DFT results

rev-vdW-DF2 predicts that the reaction Ru(MeCp)2* → Ru(MeCp)* + (MeCp)* on Ru(0001) precovered with 7.5 NH per nm² (in-plane cell area 1.59 nm²) (remark: this method missed its lab check on clean surfaces' barriers; the layer has a lower arrangement that the search missed; the clean surface was searched harder than the layer; DFT didn't follow the whole path; it binds differently on the clean surface; the clean surface's value is doubtful) has a change in transition-state energy from the clean surface, with both energies relative to the gas of 1.10 eV.
HSE06 predicts that Hf substituting for Si complexed with Mg substituting for Si in β-trisilicon tetranitride (charge -1, spin 1/2, about Cs symmetry, nucleus: Si with 4 N at 1.73 to 1.75 Å, 3.23 Å from the atom with the most spin, mean of 2 alike) (remark: the isotropic part lacks core polarization) has a ²⁹Si isotropic hyperfine coupling constant of 3.06 MHz and a ²⁹Si anisotropic HFCC A_aniso (A∥ = A_iso + 2A_aniso) of -0.54 MHz.
RPBE//rev-vdW-DF2 predicts that CH3CH2OH(ads) → CH3CH2O(ads) + H(ads) on acetylacetonate-covered Mo(110) (2.3 ligands/nm²) (1.75 nm² cell, acac: acetylacetonate) (remark: the layer has a lower arrangement that the search missed; the barrier may be too high, as the path starts above the reactants' lowest state; any barrier to entering the layer is left out) has an ETS − E(gas-phase reactant) of 0.94 eV.
RPBE ΔSCF on r2SCAN+rVV10 geometries predicts that an O atom (in CO; bonded to C; one of 2 alike) of the adsorbed product of the step Co(C5H5)(CO)* → Co(C5H5)* + CO* (earlier: CoCp(CO)2 dissociates at its bond to CO) on bare Pt(111) slab (surface coverage 0.94 nm⁻²) (remark: not checked against measurements; the program warned about the relaxation's electronic state; the product may have lower forms) has a ΔEB(O 1s) + Φ(adsorbate-free surface), relative to gaseous (C5H5)Co(CO)2, O bonded to C of -2.92 eV.
ωB97X-D3(BJ) gives the reactant complex of the gas-phase ligand exchange Sb(N(CH3)2)3 + Al(CH3)3 → Sb(N(CH3)2)2(CH3) + Al(N(CH3)2)(CH3)2 (spin singlet) an entropy minus the summed entropies of the isolated reactants, all at 1 bar and 298 K of -203.7 J/(mol K) and a total Hirshfeld charge of the reactant 1 fragment of 0.34 e.
RPBE//rev-vdW-DF2 predicts that the surface reaction Al(CH3CH(CH2)CH3)3Cl(ads) + RuCl3(ads) → Al(CH3CH(CH2)CH3)2Cl(ads) + Ru(CH3CH(CH2)CH3)Cl3(ads) on RuAl(110) with Al/Ru termination (remark: this method puts whole depositions too far uphill) has a reaction energy with each species adsorbed separately of -1.51 eV.
RPBE//rev-vdW-DF2 gives MoCl4 adsorbed on the Si-terminated Mo3Si(110) surface precovered with 8.9 Si atoms/nm² (in-plane cell area 1.35 nm²) (remark: the same calculation in rev-vdW-DF2 missed its lab check on clean surfaces) a surface binding energy of the adsorbate, Eb (negative if bound) of -0.52 eV.
HSE06 on r2SCAN geometries predicts that a Zn atom (bonded to 4 O; 3.56 Å from the defect) at an O vacancy holding one H (charge +1; as H on metal; the missing O was bonded to 4 In; nearest metals In at 2.0 Å, In at 2.4 Å, In at 2.4 Å, In at 2.9 Å and In at 3.4 Å) in amorphous In-Zn oxide (In:Zn = 5:1) (remark: such values missed their lab check; a learned potential made the glass) has an electric quadrupole interaction constant C_Q(⁶⁷Zn) of 12.0 MHz.
HSE06 on r2SCAN geometries gives an O atom (bonded to 2 In and 2 Ga; 3.00 Å from the defect) at an O vacancy holding one H (charge -1; as H on metal; the missing O was bonded to 2 In and 1 Ga; nearest metals Ga at 1.9 Å, In at 2.1 Å, In at 2.3 Å, In at 3.2 Å and Ga at 3.3 Å) in indium gallium oxide (amorphous, 2 In per 1 Ga) (remark: such values missed their lab check; a learned potential made the glass; metals trap two of the electrons, and in HSE06 such forms are almost never as stable as charge +1; the sign means little, as η is near 1) a C_Q (e²qQ/h) of ¹⁷O of -4.66 MHz.
r2SCAN+rVV10//rev-vdW-DF2 predicts that solid Os(C11H18)(cod) (C11H18 has SMILES C=C(CC(C)=C([CH2-])C)[C-](C)C) (molecular crystal, P21/c symmetry, primitive-cell Z = 4, hypothetical structure with the Ru analogue as template) (remark: the same calculation in rev-vdW-DF2 missed its lab check on differences between like compounds) has an energy of sublimation in the static-lattice approximation of 132.8 kJ/mol and an estimated sublimation enthalpy ΔH_sub at 298 K (static ΔE_sub − 2RT) of 127.8 kJ/mol.
HSE06 gives As substituting for O in dizinc stannate (P4122) (site 8d, coordination Zn ×3, Sn ×1, d_avg = 2.04 Å, μi = μi(pure element)) (remark: not checked against measurements) a charge-state +3 formation energy (EF at the VB maximum) of -0.27 eV and a charge-state +2 formation energy (EF at the VB maximum) of 1.73 eV.
HSE06 predicts that the oxygen vacancy with an added hydrogen atom near the interface of orthorhombic Hf0.5Zr0.5O2(100) deposited on amorphous Al2O3 (in the amorphous Al2O3, 0.0 Å away from interface 1) (remark: one site in one model; this method missed its lab check) has a trap energy above the o-Hf0.5Zr0.5O2 valence band maximum, +1/-1 transition of 5.08 eV.
r²SCAN gives a Ga atom (bonded to 4 O; 3.01 Å from the defect) at an O vacancy holding one H (charge -1; as H on metal; the missing O was bonded to 1 In and 2 Ga; nearest metals Ga at 1.6 Å, Ga at 2.0 Å, In at 2.2 Å, Ga at 3.3 Å and Ga at 3.3 Å) in indium gallium oxide (amorphous, 1 In per 5 Ga) (remark: not checked against measurements; a learned potential made the glass; metals trap two of the electrons, and in HSE06 such forms are almost never as stable as charge +1; without the cell's charged background, about 0.2 eV higher per unit of positive charge; with the core hole its sign may differ) a ΔEB(Ga 1s, initial state) with respect to the pristine-film Ga average of -0.04 eV and an initial-state Ga 1s core-level binding energy shift relative to the same atom in the defect-free structure of 0.00 eV.
PBEsol gives the band of the Si-H stretch of SiH bonded to three Si (the lower in wavenumber of 2 such; one mode per cell) at the reacting site after the step Si-H* + Hf(NEt2)4 → Si-Hf(NEt2)3* + HNEt2 on dimerized Si(100) slab (2×1 reconstruction, one terminal H per dimer atom) (in-plane cell area of 1.2 nm²) (remark: the product may have lower forms) a ⟨d⟩ of the stretching bonds of 1.511 Å.
rev-vdW-DF2//r2SCAN+rVV10 predicts that the reaction AsH2* → AsH* + H* (decomposition of an adsorbed fragment; the group's H moves to a surface Ge atom that is three or more bonds from its site, and its As atom bonds to a surface Ge atom that is two bonds from its site) at the two atoms of one dimer (Ge-AsH2 and Ge-H) on otherwise clean Ge(001)-2×1 (2.56 nm² cell) (remark: not checked against measurements) has an E_rxn to the product, at the best site located of -0.16 eV.
r2SCAN+rVV10 gives ZnS (wurtzite), Ca content 4.17% of cation sites (single-domain, fully relaxed Zn46Ca2S48 supercell, one special quasi-random structure) a piezoelectric tensor component e33 at fixed internal coordinates of -0.70 C/m², an e33 − e33^(0), with e33^(0) the clamped-ion term of 1.04 C/m² and a clamped-ion elastic modulus C33 of 179 GPa.
DD-PBE0 on HSE06 geometries predicts that Sn substituting for Al in aluminium nitride (charge 0, spin 1/2, about Cs symmetry, nucleus: N with 3 Al at 1.85 to 1.88 Å and 1 Sn at 2.16 Å, 2.16 Å from the atom with the most spin, mean of 3 alike) (remark: this charge is never the stable one) has a ¹⁴N isotropic hyperfine coupling constant of 70.1 MHz, a ¹⁴N anisotropic hyperfine constant b (A∥ = a + 2b) of 7.41 MHz, a ¹⁴N nuclear quadrupole coupling constant of 1.07 MHz and a local spin population from Voronoi analysis of 0.156 electrons.
HSE06 predicts that Cl on O's site next to F on O's site in monoclinic ZrO2 (P21/c) (charge -1, spin 1/2, on the O site with 3 Zr at a mean 2.09 Å and the O site with 3 Zr at a mean 2.09 Å, about C1 symmetry, nucleus: Cl with 4 Zr at 2.41 to 3.04 Å, 1 F at 2.64 Å and 3 O at 2.64 to 2.76 Å, part of the defect, 2.49 Å from the atom with the most spin) (remark: this charge is never the stable one) has a ³⁵Cl NQCC of 8.21 MHz, an electric field gradient asymmetry parameter of 0.63, a local spin population from Voronoi analysis of 0.013 electrons, a Np↑ − Np↓ in the atom's PAW sphere of -0.002 electrons and a d-projected spin magnetization within the atom's PAW sphere of 0.004 electrons.
harmonic transition-state theory on rev-vdW-DF2 gives the reaction Ir(EtCp)(cod)* → Ir(cyclo[C(CHCH3)CHCHCHCH])(cod)* + H* on Ir(211) precovered with 7.7 NH per nm² (1.82 nm² cell, cod: 1,5-cyclooctadiene) (remark: this method missed its lab check on clean surfaces' barriers; an adsorbed state may be short-lived; may be too fast, as any rise to the separated fragments isn't counted) a log10 of the forward rate constant in s⁻¹ at 200 °C of -1.0, a log10 of the forward rate constant in s⁻¹ at 300 °C of 1.5 and a log10 of the forward rate constant in s⁻¹ at 400 °C of 3.2.
PBEsol (partly with r2SCAN force constants) + T-matrix and Boltzmann transport predicts that As substituting for Se in zinc(II) selenide (q = -1, n_def = 1 × 10²⁰ cm⁻³, no scattering by free carriers) (remark: the same calculation in r2SCAN missed its lab check on dopants that give free carriers; the defect's scattering is probably a little low; the change in the bonds probably reaches beyond the atoms calculated) has a decrease in the lattice contribution to the thermal conductivity at 300 K of 4.6 % and a 300 K thermal resistivity rise due to defects of 2.6 m K/kW.
ωB97M-V/C-PCM//B3LYP-D4 predicts that the aqueous cleavage of the Si-C bond of Si(OH)F2-CH3 (a cluster model of a low-k organosilicate) by two HF (3 further explicit waters, etchant at 1 mol/L, its parts already together, a second alternative to the lowest path found, associative path) (remark: this method missed its lab check) has a Gibbs free energy barrier at 25 °C (largest rise from the reactants or any preceding minimum) of 159.6 kJ/mol.
r2SCAN-D4//ωB97X-D3(BJ) gives the gas-phase dissociative ionization e⁻ + NiCl2(tmeda) → NiCl2⁺ + tmeda + 2 e⁻ (tmeda: tetramethylethylenediamine) (remark: not checked against measurements; a ground state's spin is unsure) a thermochemical threshold Eth(0 K) of 13.66 eV.
r2SCAN molecular dynamics gives the recoil ejection of Si from the surface of α-cristobalite SiO2(101) with 4.9 Cl per nm² (kick along the outward normal to the Si atom, which has 4 Si-O bonds to the surface and lies 3.37 Å below the highest atom, 1.63 nm² cell at 0 K, one trajectory after a recoil of 28.59 eV, the departing fragment being the kicked atoms with any ligands that hung on them, less any that have broken away) a normal kinetic energy of the departing fragment at 3.95 fs of 23.89 eV, a normal kinetic energy of the departing fragment at 8.39 fs of 18.36 eV, a normal kinetic energy of the departing fragment at 13.17 fs of 15.65 eV, a normal kinetic energy of the departing fragment at 17.52 fs of 12.44 eV, a normal kinetic energy of the departing fragment at 23.6 fs of 8.50 eV and a normal kinetic energy of the departing fragment at 31.13 fs of 5.58 eV.
HSE06 predicts that hydrogen interstitial near the interface of nitrided SiO2 on polar 4H-SiC surfaces (0.3 Å into the amorphous SiO2 from interface 2, the C face, (000-1), of 4H-SiC against nitrided SiO2, bonded to 1 N at charge +1, bonded to 1 C at charge -1, Fermi level at the VBM of 4H-SiC, against H2 molecules) (remark: one site in one model; not checked against measurements) has a formation energy (q = +1) of -1.54 eV.
DD-r2SCAN gives Au on Si's site in 3C-SiC (F-43m) (net spin 2 μB at charge +1 and 3 μB at charge 0) an ε(+/0) − Ev of 0.66 eV and an Ec − ε(+/0) of 1.94 eV.
ωB97M-V/C-PCM//B3LYP-D4 gives the wet-etch step in which aqueous F⁻ breaks the Si-Sn bond of the SiGeSn cluster model SiH2(OH)-SnH3 (3 additional explicit water molecules, 1 M etchant, associative mechanism) (remark: this method missed its lab check; no saddle was found, so a constrained structure stands in for it) a Gibbs energy of activation Δ‡G for TS1 measured from the isolated reactants (formation of the Si-F bond, 25 °C) of 28.9 kJ/mol.
HSE06 predicts that S substituting for O complexed with Ti substituting for Hf in monoclinic hafnium dioxide (P21/c) (lowest formation energy configuration for each q) (remark: its two charges lie on unlike sites or axes; not checked against measurements) has an ε(-/2-) − Ev of 5.24 eV, a pressure coefficient of ε(-1/-2) − EV of -7 meV/GPa and a linear pressure coefficient of E_CBM − ε(-1/-2) of 8 meV/GPa.
r2SCAN+rVV10 gives the reaction Hf-N + HCl → Hf-Cl + H-N of one molecule with one Hf-N bond in Hf2Si2O5N2 with an amorphous structure (at one 2.01 Å bond picked for a low transition state, with the attacked Hf bonded to 3 O and 2 N, and the leaving N to 4 Hf at angles of 96°, 103° and 151° to the bond, in the product) (remark: a learned potential made the glass; other bonds change too; the molecule falls apart with no barrier; the attacked bond doesn't fully break) a q_Bader(attacked Hf) of 2.48 e, a q_Bader(leaving N) of -1.60 e, a partial charge (Bader) on the molecule's Cl of -0.73 e and a Bader charge of the transferred hydrogen of 0.36 e.
r²SCAN predicts that beryllium telluride (F-43m) (fully relaxed (111)[11-2] shear deformation) has a strain along the plane normal under 21% shear of 0.5 %, a strain along the plane normal under 24.5% shear of 0.5 %, a strain along the plane normal under 28% shear of 0.5 %, a strain along the plane normal under 31.5% shear of 0.4 %, a strain along the plane normal under 35% shear of 0.3 % and a strain along the plane normal under 38.5% shear of 0.2 %.
PBEsol predicts that polar orthorhombic (Pca21) Hf0.5Zr0.5O2 with Y on 6.25% of the cation sites and W on 3.12% of the cation sites (stress-free, one quasi-random Zr15Hf14Y2WO64 cell, single domain, axis 1 the long one and 3 along the polarization as counted from fluorite) (remark: not checked against measurements) has an elastic stiffness constant C44 of 83 GPa, an elastic stiffness constant C55 of 83 GPa and an elastic stiffness constant C66 of 120 GPa.
RPBE//r2SCAN+rVV10 predicts that the etch step CCl4(g) → CCl3 (on 2 Ga) + Cl (on 1 Ga), where the CCl3 is held only through its Cl, with no bond from its C to the surface (CCl4 breaking its C-Cl bond) on bare GaN(10-10) (0.99 nm² cell) (remark: not checked against measurements; a structure isn't fully relaxed; the path was followed in a higher electronic state) has an activation energy from the adsorbed state of 0.44 eV, a barrier height relative to the separated reactants of 0.57 eV and an overall forward barrier (maximum energy rise between any two states in reaction order) of 0.57 eV.
HISS predicts that Ni substituting for Ti in rutile titania (P42/mnm) (spin state with total moment 1 μB for defect charge -1 and 2 μB for defect charge -2) (remark: depends on the cell's size; this method missed its lab check) has an ε(-/2-) − Ev of 1.05 eV and an Ec − ε(-/2-) of 3.10 eV.